Simulation summary

compound, system, theory, remark, result
α-cristobalite SiO2(101) slab with single (Q3) silanols at a coverage of 4.9 nm⁻², "C atom (in a molecule with no bond to the surface; bonded to H, 2 C and Ru; one of 10 alike) of intact adsorbed RuCp2, 0.61 nm⁻² coverage", r2SCAN+rVV10, -, d(C–H) 1.08 angstrom; carbon–carbon bond length 1.43 angstrom; d(C–Ru) 2.17 angstrom; Δz above the uppermost heavy atom of the adsorbate-free surface 3.9 angstrom
clean (111) surface of iridium, "C atom (bonded to 3 H and C; C-C 1.52 Å) of intact adsorbed Ru(EtCp)2, 0.98 nm⁻² coverage", r2SCAN+rVV10, "partly dissociated, with a bond stretched by over 18%; at best metastable, as a reacted form is lower", d(C–H) 1.09 angstrom; Δz above the uppermost heavy atom of the adsorbate-free surface 3.7 angstrom
OH-terminated amorphous HfO2 (6.7 OH nm⁻²), "C atom (bonded to 2 H, O and C) of intact adsorbed SiMe3(OEt), 0.84 nm⁻² coverage", r2SCAN+rVV10, "one small patch, and a learned potential made the glass", d(C–H) 1.09 angstrom; d(C–O) 1.45 angstrom; carbon–carbon bond length 1.51 angstrom; Δz above the uppermost heavy atom of the adsorbate-free surface -0.9 angstrom
β-Si3N4(0001) surface with 6.0 NH2 and 6.0 NH groups per nm², "C atom (in C7H13N2Zr; bonded to H, 2 C and Zr; one of 5 alike) of the adsorbed product of the step N-Zr(C5H5)(NMe2)2* + NH3 → N-Zr(C5H5)(NH2)(NMe2)* + HNMe2 (earlier: ZrCp(NMe2)3 binds at N-H and loses NMe2 as HNMe2), 0.67 nm⁻² coverage", r2SCAN+rVV10, the product may have lower forms, d(C–H) 1.08 angstrom; carbon–carbon bond length 1.41 angstrom; d(C–Zr) 2.55 angstrom; Δz above the uppermost heavy atom of the adsorbate-free surface 4.2 angstrom
"Ru(0001), with a quarter layer of O in hcp hollows (2×2)", "C atom (bonded to 3 H and Si; one of 2 alike) of intact adsorbed SiMe2(NMe2)2, coverage 0.99 per nm²", r2SCAN+rVV10, -, d(C–H) 1.09 angstrom; d(C–Si) 1.87 angstrom; Δz above the uppermost heavy atom of the adsorbate-free surface 5.0 angstrom
OH-terminated amorphous Al2O3 (7.2 OH nm⁻²), "C atom (bonded to 3 H and N) of intact adsorbed HNEtMe, 0.90 nm⁻² coverage", r2SCAN+rVV10, "one small patch, and a learned potential made the glass; the surface is metastable, as it has a lower form", d(C–H) 1.09 angstrom; d(C–N) 1.48 angstrom; Δz above the uppermost heavy atom of the adsorbate-free surface 0.5 angstrom
bare Mo(110), "C atom (bonded to H and 2 C, and to 2 Mo of the surface; one of 4 alike) of intact adsorbed Ru(EtCp)2, coverage 0.89 per nm²", r2SCAN+rVV10, "partly dissociated, with a bond stretched by over 18%", d(C–H) 1.13 angstrom; minimum C–C bond length 1.49 angstrom; largest bonded C–C distance 1.52 angstrom; minimum C–Mo bond distance to the substrate 2.24 angstrom; longest C–Mo(surf) bond length 2.38 angstrom; Δz above the uppermost heavy atom of the adsorbate-free surface 1.9 angstrom
clean TiN(100) surface, "C atom (in C8H10O2Ru; bonded to 3 H and C; 5.6 Å above the adsorbate-free surface's top heavy atom) of the adsorbed product of the step Ru(dmbd)(CO)3 → Ru(dmbd)(CO)2* + CO* (dmbd = 2,3-dimethylbutadiene), 0.86 nm⁻² coverage", r2SCAN+rVV10, the product may have lower forms, d(C–H) 1.09 angstrom; carbon–carbon bond length 1.50 angstrom
"Si(100)-(2×1), with one F on each dimer atom", "C atom (in C5H5N; bonded to H and 2 C; one of 3 alike) of reacted pyridine (inserted into a surface Si-Si bond), coverage 0.85 per nm²", r2SCAN+rVV10, other products may be lower, d(C–H) 1.08 angstrom; minimum C–C bond length 1.34 angstrom; largest bonded C–C distance 1.44 angstrom; Δz above the uppermost heavy atom of the adsorbate-free surface 2.1 angstrom
"bare (010) surface of NiSi (space group Pnma, b < a and b < c)", "C atom (bonded to H and 2 C, and to Si of the surface; one of 3 alike) of intact adsorbed benzene, 0.89 nm⁻² coverage", r2SCAN+rVV10, "the thin slab distorts; the surface is metastable, as it has a lower form", d(C–H) 1.09 angstrom; minimum C–C bond length 1.42 angstrom; largest bonded C–C distance 1.50 angstrom; C–Si bond length to the surface 2.06 angstrom; Δz above the uppermost heavy atom of the adsorbate-free surface 2.0 angstrom
"bare CoSi2(111), ending in a Si-Co-Si trilayer", "C atom (bonded to 2 H and O, and to Si of the surface) of intact adsorbed HCHO, coverage 0.91 per nm²", r2SCAN+rVV10, -, d(C–H) 1.09 angstrom; d(C–O) 1.46 angstrom; C–Si bond length to the surface 1.99 angstrom; Δz above the uppermost heavy atom of the adsorbate-free surface 1.6 angstrom